Task: estimate the r²SCAN result for a Mo-on-Fe substitution (site 2 of 2) in C14 Laves phase Fe2Ti (space group P63/mmc, No. 194) (with 12.5% molybdenum) (remark: doubtful).
Answer: spin polarization P close to the Fermi level -1.32 %, net spin magnetic moment per cell 12.02 μ_B and maximum site-projected spin moment 2.514 μ_B

Task: estimate the GGA-PBE result for the (11-20) surface of CuCo (space group P-6m2, No. 187) (8.6 Å slab) (remark: doubtful).
Answer: spin polarization P close to the Fermi level -68.13 %

Q: What does LDA give for the (010) surface of NiCoFe (space group Imm2, No. 44) (5.2 Å slab)?
A: The spin polarization P close to the Fermi level is -60.10 % and the maximum site-projected spin moment is 2.690 μ_B.

Task: estimate the GGA-PBE result for the (311) surface of cobalt (space group Fm-3m, No. 225) (13.8 Å slab).
Answer: spin polarization P close to the Fermi level -73.45 % and maximum site-projected spin moment 1.929 μ_B

Task: estimate the GGA-PBEsol result for the (11-20) surface of PtCrTe2 (space group P-3m1, No. 164) (8.4 Å slab) (remark: doubtful).
Answer: spin polarization P close to the Fermi level 11.73 %

Q: What does GGA-PBE give for an Al substitutional in iron (space group I4/mmm, No. 139) (substituted fraction x = 1/32)?
A: The spin polarization P close to the Fermi level is -0.87 %, the net spin magnetic moment per cell is 2.462 μ_B and the maximum site-projected spin moment is 1.700 μ_B.

Task: estimate the WC result for Fe substituting for Mo in TaMoTe4 (space group P-6m2) (1 in 4).
Answer: spin polarization P close to the Fermi level 10.94 %, net spin magnetic moment per cell 1.415 μ_B and maximum site-projected spin moment 1.681 μ_B

Q: What does GGA-PBE give for AgIr (space group P4/mmm)?
A: The spin polarization P close to the Fermi level is -13.90 %, the maximum site-projected spin moment is 0.657 μ_B, the direction-averaged Drude plasma frequency is 6.960 eV, the Drude ħω_p (ab-plane component) is 7.929 eV and the intraband plasma frequency ω_p (E ∥ c) is 4.427 eV.

Q: What does AM05 give for the (110) surface of FeNi2 (space group I4/mmm) (3.6 Å film) (remark: doubtful)?
A: The spin polarization P close to the Fermi level is -66.83 %.

Q: What does GGA-PBE give for the (110) surface of L10 FeNi (space group P4/mmm, No. 123) (8.9 Å slab) (remark: doubtful)?
A: The spin polarization P close to the Fermi level is -60.57 %.

Q: What does GGA-PBEsol give for Mn substituting for Fe (next to 4 Co and 4 Ni) in Fe5Co4Ni (space group Cmmm) (10% Mn)?
A: The spin polarization P close to the Fermi level is -58.62 %, the net spin magnetic moment per cell is 42.86 μ_B and the maximum site-projected spin moment is 3.100 μ_B.

Q: What does GGA-PBE give for a Fe-on-Cu substitution (site 4 of 5) in ZnCu4 (space group P-6m2, No. 187) (with 12.5% iron) (remark: doubtful)?
A: The spin polarization P close to the Fermi level is -24.85 %.

Q: What does GGA-PBE give for the (110) surface of fct PtCo (9.4 Å slab) (remark: doubtful)?
A: The spin polarization P close to the Fermi level is -68.39 %.

Task: estimate the r²SCAN result for Ni substituting for Co in MnCo2Ge (space group Fm-3m) (25% Ni) (remark: doubtful: the average over energy may be far from the value at the Fermi level itself, and can even change the other way).
Answer: spin polarization P close to the Fermi level 72.01 %

Task: estimate the GGA-PBE result for the (111) surface of L12 Ni3Fe (space group Pm-3m) (4.1 Å film) (remark: doubtful).
Answer: spin polarization P close to the Fermi level -72.44 %

Q: What does PBE+D3(BJ) give for a 2D sheet of cerium tritelluride (space group Cmcm, No. 63) (1-layer)?
A: The spin polarization P close to the Fermi level is 82.46 % and the maximum site-projected spin moment is 0.670 μ_B.

Task: estimate the GGA-PBE result for the (110) surface of Al2AgCo (space group P4/mmm, No. 123) (8.2 Å slab) (remark: doubtful).
Answer: spin polarization P close to the Fermi level -11.22 %

Q: What does GGA-PBE give for an In-on-Al substitution in cobalt aluminide (space group P4/mmm, No. 123) (-2% biaxial strain in the (001) plane, 1/16 doping)?
A: The spin polarization P close to the Fermi level is 6.13 %, the net spin magnetic moment per cell is 1.514 μ_B and the maximum site-projected spin moment is 0.115 μ_B.

Task: estimate the r²SCAN result for a Co-on-Pt substitution in Hg2Pt (space group P4/mmm, No. 123) (substituted fraction x = 1/8).
Answer: spin polarization P close to the Fermi level -11.65 %, net spin magnetic moment per cell 1.173 μ_B and maximum site-projected spin moment 1.737 μ_B

Q: What does GGA-PBE give for the (100) surface of FeMoCsP2 (space group I-4m2, No. 119) (5.9 Å slab)?
A: The spin polarization P close to the Fermi level is -35.13 % and the maximum site-projected spin moment is 2.254 μ_B.

Q: What does GGA-PBEsol give for the (100) surface of ordered FeSe0.5Te0.5 (space group Pmmn, No. 59) (3.9 Å slab)?
A: The spin polarization P close to the Fermi level is -30.39 % and the maximum site-projected spin moment is 1.208 μ_B.

Q: What does GGA-PBEsol give for the (101) surface of BaCr2As2 (space group I4/mmm) (3.8 Å film) (remark: not the ground state; doubtful)?
A: The spin polarization P close to the Fermi level is 53.17 %.

Task: estimate the GGA-PBEsol result for ZnMn (space group Pm-3m, No. 221) (remark: doubtful).
Answer: spin polarization P close to the Fermi level -56.73 %

Q: What does r²SCAN give for Te substituting for As in Ba2Mn3As2O2 (space group I-4m2) (1 in 8) (remark: doubtful: the average over energy may be far from the value at the Fermi level itself, and can even change the other way)?
A: The spin polarization P close to the Fermi level is -22.85 %.